Computed values

r2SCAN+rVV10 run on monolayer PtS2 on a polar monolayer of α-In2Se3-type Ga2S3, 1×1 on 1×1 cells, the polar layer strained to fit (remark: not checked against measurements) finished: biaxial strain of the α-In2Se3-type Ga2S3 layer = -1.82 %, magnitude of the electrostatic potential step across a lone α-In2Se3-type Ga2S3 layer on this lattice = 1.647 V, in-plane biaxial strain of the PtS2 layer = 0.00 %